Computed values

[r²SCAN on r²SCAN+rVV10 geometries] α-cristobalite SiO2(101) with 4.9 single silanols per nm², adsorbed product of the step O-SiMe3* + ZrCl4 → O-ZrCl3* + SiMe3Cl (earlier: SiMe3(NMe2) binds at O-H and loses NMe2 as HNMe2), coverage 0.61 per nm² (remark: the product may have lower forms): change in the vacuum energy level from the adsorbate-free to the adsorbate-covered surface = 0.39 eV
[RPBE on r²SCAN+rVV10 geometries] one Rh atom on a free-standing 1H-MoTe2 monolayer with a top-bottom Te vacancy pair at the closest possible separation (remark: the same calculation in r2SCAN+rVV10 missed its lab check): binding energy at the most stable site, relative to the free atom (positive = bound) = 4.10 eV, E_TS − E_free atom for penetration through the sheet = -3.68 eV, lowest-energy-site energy with respect to an adatom on the pristine monolayer = -1.59 eV, energy at the through-sheet saddle point with respect to an adatom on the defect-free sheet = -1.17 eV
[r²SCAN + harmonic transition-state theory] SiO2 on Si0.75Ge0.25(110) strained to Si, Si dangling bond (backed by three Si, a centre of the Pb family) near the interface, 0.9 Å into the Si0.75Ge0.25 from interface 1, total charge 0, reaction: Si• + H2 → Si-H + H (remark: one path at one site in one model; the released atom ends up bonded, not free; the reactants have a lower arrangement; only H's modes are counted; no tunnelling; the same calculation in HSE06 missed its lab check): H/D KIE for the forward step at 125 °C = 4.2, H/D KIE for the forward step at 400 °C = 2.8
[scalar-relativistic r²SCAN] isolated neutral Ru–Rh atom pair, for the lowest-energy unrestricted determinant found: total spin squared ⟨S²⟩ at an interatomic distance of 0.7 Å = 4.03, total spin squared ⟨S²⟩ at an interatomic distance of 0.8 Å = 3.80, total spin squared ⟨S²⟩ at an interatomic distance of 0.9 Å = 3.80, total spin squared ⟨S²⟩ at an interatomic distance of 1 Å = 1.11, total spin squared ⟨S²⟩ at an interatomic distance of 1.1 Å = 0.76, total spin squared ⟨S²⟩ at an interatomic distance of 1.2 Å = 0.76
[r²SCAN] amorphous In-Ga-Zn oxide (In:Ga:Zn = 3:2:1), In atom (with a share of the trapped electrons; neighbours O at 2.20, 2.21, 2.30, 2.31 and 2.33 Å; nearest metal In at 2.85 Å; 4.74 Å from the defect) at interstitial H (charge -1; as a hydroxyl; nearest metals Zn at 2.6 Å, Ga at 2.6 Å, In at 2.8 Å, Ga at 2.9 Å and Zn at 3.3 Å) (remark: a learned potential made the glass; metals trap two of the electrons, and in HSE06 such forms are almost never as stable as charge +1; includes a lasting rearrangement of the glass): Δn_s in the atomic sphere relative to the same atom without the defect = 0.09
[GGA-PBEsol] Ta at the Σ3 (111)[1-10] STGB in bcc Mo, solute coverage of 1.45 nm⁻² (remark: the same calculation in r2SCAN missed its lab check; the solute's site lies off the boundary plane): segregation energy at the most stable site, relative to the most stable site in bulk Mo (negative = bound) = 0.03 eV
[r²SCAN] nickel monoaluminide (NiAl) (Pm-3m), free-standing (110) nanofilm (thickness 3.04 nm), 15 layers of atoms, upper face decorated with ordered hydrogen adatoms (8.6 nm⁻²), J ∥ [001], T = 300 K (remark: not checked against measurements): ballistic-limit G/W (chemical potential shift Δμ = -0.2 eV) = 33.7 G₀/nm, ballistic-limit G/W (chemical potential shift Δμ = -0.1 eV) = 33.9 G₀/nm, ballistic-limit G/W (chemical potential shift Δμ = +0.1 eV) = 31.6 G₀/nm, ballistic-limit G/W (chemical potential shift Δμ = +0.2 eV) = 28.8 G₀/nm
[scalar-relativistic MP2] isolated neutral Cu–Hf atom pair, lowest electronic state found, relative to the separated-atom limit (remark: not checked against measurements; lacks spin-orbit coupling, which matters here): potential energy of interaction with the atoms 1.3 Å apart = 30.86 eV, potential energy of interaction with the atoms 1.4 Å apart = 18.50 eV, potential energy of interaction with the atoms 1.5 Å apart = 11.03 eV, potential energy of interaction with the atoms 1.6 Å apart = 6.475 eV, potential energy of interaction with the atoms 1.8 Å apart = 1.882 eV, potential energy of interaction with the atoms 2.2 Å apart = -1.033 eV
[RPBE on rescaled rev-vdW-DF2 geometries] substitutional B at the Pt site 4.0 Å below the Si-terminated PtSi(011) surface, b < a < c setting, B relaxes off-site (remark: the same calculation in rev-vdW-DF2 missed its lab check on pure metals): ΔE for host + BH3(g) → host with B in place of one Pt + 3/2 H2(g) + Pt(s) = 1.65 eV
[PBEsol (partly with r²SCAN force constants) + T-matrix and Boltzmann transport] 3C-silicon carbide (F-43m), W dopant on a C site (WC), +2 charge state, W displaced from the lattice site on relaxation, without phonon–carrier scattering (remark: the same calculation in r2SCAN missed its lab check on dopants that give free carriers; the defect's scattering is probably a little low; may not be converged in the phonon mesh; from a small supercell, whose images affect the defect strongly): lattice contribution to the thermal conductivity at 300 K with 1 × 10¹⁷ defects per cm³ = 476 W m⁻¹ K⁻¹, phonon thermal conductivity at 300 K and a defect density of 1 × 10¹⁸ cm⁻³ = 437 W m⁻¹ K⁻¹, lattice heat conductivity for 1 × 10¹⁹ defects per cubic centimeter at 300 K = 309 W m⁻¹ K⁻¹, κ_latt(300 K) at a defect concentration of 1×10²⁰ cm⁻³ = 120 W m⁻¹ K⁻¹
[rev-vdW-DF2] reaction Ni(iPr-amd)* → Ni(CH3CH(CH3)NC(CH2)NCH(CH3)CH3)* + H* on Ni/Si-terminated NiSi(111), iPr-amd: N,N'-diisopropylacetamidinate (remark: this method puts whole depositions too far uphill): reaction energy with each species adsorbed separately = 0.13 eV
[ωB97X-D3(BJ)] gaseous GaMe2(OtBu)⁻, doublet, anion of: (tert-butoxo)dimethylgallium (remark: the ion is at best metastable): distance from the Ga centre to the nearest ligand C atom = 2.023 Å, longest Ga–C distance from the central atom to a ligand = 2.036 Å, distance between Ga and O = 1.904 Å, θ_C-Ga-C = 112 deg, smallest ∠(C–Ga–O) = 102 deg, widest angle at gallium between Ga–C and Ga–O bonds = 109 deg
[HSE06-D3//r²SCAN+rVV10] EtI adsorbed on hydroxylated α-Al2O3(0001), with 15.3 bridging OH per nm², adsorbed as the whole molecule, 0.73 per square nanometre (remark: not checked against measurements): E_ad (negative values indicate attraction to the surface) = -0.63 eV
[LDA on PBEsol geometries] ruthenium (Ru) (P6_3/mmc), randomly distributed N interstitials, defect-to-lattice-site ratio 3.1:100: density of states at the Fermi level = 0.82 states/(eV atom)
[ωB97X-D3(BJ)] gas-phase conversion of MoO2F2 to MoO2ClF via protonolysis by HCl with release of HF: ΔS_rxn at 298 K and 1 bar = 4.1 J/(mol K), zero-point energy correction to the reaction enthalpy = 4.2 kJ/mol
[B2GP-PLYP-D3(BJ)//ωB97X-D3(BJ)] the gas-phase dissociative electron attachment e⁻ + MoBr(CO) → MoBr⁻ + CO (remark: not checked against measurements): thermochemical threshold at 0 K = 0.25 eV
[LAK on r²SCAN geometries] amorphous InGaZnO4 of low density (4.75 g/cm³), Ga atom (neighbours O at 1.83, 1.86, 1.86 and 1.86 Å; nearest metal In at 2.99 Å; 4.88 Å from the defect) at an O vacancy (charge +1; the missing O was bonded to 2 In and 1 Ga; nearest metals In at 1.8 Å, Ga at 2.0 Å, Zn at 3.0 Å, In at 3.1 Å and Ga at 3.4 Å) (remark: a learned potential made the glass; this form is never the stable one in HSE06): s-like net spin within the atom's PAW radius = 0.001 electrons, p-projected spin density integrated over the atomic PAW sphere = 0.002 electrons, on-site d spin population (PAW sphere) = 0.001 electrons
[PBEsol + Boltzmann transport with a constant mean free path] aluminum (Al) (Fm-3m), structure optimized with r2SCAN (remark: the same calculation in r2SCAN missed its lab check): initial slope dρ_H/dB of the ordinary Hall resistivity at 295 K (negative if electron-like) = -0.409 ×10⁻¹⁰ m³/C
[rev-vdW-DF2] solid Sn(tBu)2(S2CNMe2)Cl, molecular crystal, space group P21/c, 4 formula units per primitive cell, an ordered model of a disordered crystal (remark: this method missed its lab check on differences between like compounds; this functional's sublimation energies depend on the pseudopotentials): vibrationless sublimation energy Δ_subE at 0 K = 136.4 kJ/mol, latent heat of sublimation at 298 K, estimated by subtracting 2RT from the static energy = 131.4 kJ/mol, crystal dissociation energy into unrelaxed monomers = 141.6 kJ/mol, energy of the gas-phase optimised molecule relative to the isolated molecule in its crystal conformation = -5.3 kJ/mol
[rev-vdW-DF2] CH3(ads) → CH2(ads) + H(ads) on Al-terminated γ-TiAl(110) (remark: not checked against measurements): reaction energy with each species adsorbed separately = -0.66 eV
[DD-PBE0 on HSE06 geometries] diamond cubic silicon, Pt-C pair (Pt_Si–C_i), charge +1, spin 1/2, about Cs symmetry, nucleus: Si with 1 C at 1.84 Å, 3 Si at 2.33 to 2.44 Å and 1 Pt at 2.68 Å, 1.84 Å from the atom with the most spin (remark: the isotropic part lacks core polarization): Fermi-contact hyperfine coupling a for silicon-29 = 22.3 MHz, ²⁹Si anisotropic hyperfine parameter b (with A∥ = a + 2b) = 0.69 MHz
[PBEsol + Boltzmann transport with a constant mean free path] ThCr2Si2-type ScCo2Si2, structure optimized with r2SCAN (remark: not checked against measurements): transverse orbital magnetoresistance Δρ/ρ at Bλ = 100 T nm (averaged over three axes) = 0.54 %, transverse orbital magnetoresistance Δρ/ρ at Bλ = 1000 T nm (averaged over three axes) = 18 %, ordinary (orbital) longitudinal magnetoresistance averaged over three axes at a field–mean-free-path product of 100 T nm = 0.21 %, ordinary (orbital) longitudinal magnetoresistance averaged over three axes at a field–mean-free-path product of 1000 T nm = 9.7 %
[optB88-vdW//rev-vdW-DF2] Al(C2H5)3Cl* dissociation into Al(C2H5)2Cl* and C2H5* on the Al/Sc-terminated Al3Sc(111) surface (remark: this method puts whole depositions too far uphill): reaction energy with each species adsorbed separately = -0.63 eV
[r²SCAN+rVV10] freestanding (111)-oriented HfO2 thin film 5 cation layers thick, cut from the ferroelectric orthorhombic Pca2_1 phase, polarization along c, H2O adsorbed on both sides, 4 per side per 45 Å² surface cell (remark: not checked against measurements): distance between cation planes 1 and 2, counting from the positively polarised side = 2.966 Å, distance between cation planes 2 and 3, counting from the positively polarised side = 2.964 Å, distance between cation planes 3 and 4, counting from the positively polarised side = 2.959 Å, distance between cation planes 4 and 5, counting from the positively polarised side = 2.954 Å
[r²SCAN] extra K atom in porous organosilicate glass (SiCOH) with two methyl groups to three Si, q = +1 e, averaged over the simulation cells (remark: the glass is a bond-switching model): q_Bader(K) at the migration saddle = 0.94 e, net spin moment at the transition state of migration = 0 μB, first-neighbor distance of K at the saddle point for migration = 2.67 Å, elastic strain energy of the glass network at the migration transition state = 0.31 eV
[PBEsol on rescaled r²SCAN geometries] titanium nitride (TiN) (Fm-3m), free-standing (100) nanofilm (thickness 1.91 nm), 9-atomic-layer film with current flowing along [011] at 300 K (remark: not checked against measurements): ballistic-limit G/W (chemical potential shift Δμ = -0.2 eV) = 26.9 G₀/nm, ballistic-limit G/W (chemical potential shift Δμ = -0.1 eV) = 28.4 G₀/nm, ballistic-limit G/W (chemical potential shift Δμ = +0.1 eV) = 30.1 G₀/nm, ballistic-limit G/W (chemical potential shift Δμ = +0.2 eV) = 31.8 G₀/nm
[r²SCAN] amorphous oxide of Ga and Zn in the atomic ratio 2:1, O atom (bonded to 4 Ga; 3.69 Å from the defect) at an O vacancy (charge +2; the missing O was bonded to 3 Ga; nearest metals Ga at 2.0 Å, Ga at 2.2 Å, Ga at 2.4 Å, Zn at 3.1 Å and Ga at 3.1 Å) (remark: such values missed their lab check; a learned potential made the glass): ¹⁷O quadrupole coupling constant (C_Q) = 2.99 MHz, η_Q = 0.12
[r²SCAN] In-Ga-Zn oxide (amorphous, 5:1:6 metal atomic ratio), O atom (bonded to 4 In; 3.16 Å from the defect) at an O vacancy holding one H (charge +1; as H on metal; the missing O was bonded to 2 In and 2 Zn; nearest metals Zn at 2.2 Å, In at 2.2 Å, Zn at 2.6 Å, Zn at 2.6 Å and In at 2.7 Å) (remark: not checked against measurements; a learned potential made the glass; without the cell's charged background, about 0.2 eV higher per unit of positive charge; with the core hole its sign may differ): initial-state O 1s core-level shift (CLS) from the mean O binding energy in the defect-free film = 0.01 eV, initial-state contribution to the O 1s binding energy shift, referenced to the same atom with no defect present = 0.04 eV
[HSE06 ΔSCF on r²SCAN+rVV10 geometries] β-Si3N4(0001) with 6.0 NH2 and 6.0 NH per nm², W atom (in C10H24N3W; bonded to 3 N, and to N of the surface) of the adsorbed product of the step N-H* + W(NtBu)2(NMe2)2 → N-W(NtBu)2(NMe2)* + HNMe2, coverage 0.67 per nm² (remark: not checked against measurements; the product may have lower forms; less sure for a transition metal in a compound): core-level W 4f7/2 binding-energy shift (relative to W bonded to 4 N in gaseous W(NtBu)2(NMe2)2) = -0.82 eV
[r²SCAN-D4/SMD//B3LYP-D4] the aqueous cleavage of the Si-O bond of Si(OH)-O at a bridgehead of the cage Si(OSiH2O)3SiH (a cluster model of SiO2) by HF2⁻, 3 further explicit waters, etchant at 1 mol/L, associative path (remark: this method missed its lab check; the change with temperature is unreliable): decadic logarithm of the Eyring–Polanyi rate per bond in s⁻¹ at 80 °C with etchant at 1 mol dm⁻³ = 5.4
[HSE06-D3(BJ)//r²SCAN+rVV10 with a ωB97M-V cluster correction] 2×1-reconstructed silicon (001) surface passivated with hydrogen, reaction GaCH3(g) + H* → GaH(CH3)* (insertion in a surface bond) at a surface Ge atom next to Si, 2.36 nm² surface cell (remark: not checked against measurements): E(pre-reaction complex) − E(surface) − E(gas-phase reactant) = -0.49 eV, final-state energy referenced to the separated reactants = -1.24 eV
[r²SCAN ΔSCF on r²SCAN+rVV10 geometries] (111)-oriented bixbyite In2O3 with a bare surface, surface O atom (bonded to H and 3 In; 0.1 Å above the adsorbate-free surface's top heavy atom) beside reacted acetylacetone (enol) (split into C5H7O2 (on In) and H (on O)), θ = 0.56 nm⁻² (remark: other products may be lower): O 1s core-level binding energy (CLBE, from the surface's pre-adsorption vacuum level, aligned to one measured peak) = 536.99 eV, ΔBE(O 1s) vs. the substrate peak = 2.05 eV, ΔBE_initial(O 1s) vs. substrate peak = 0.84 eV, O 1s XPS shift due to final-state effects, measured from the substrate's own peak = 1.21 eV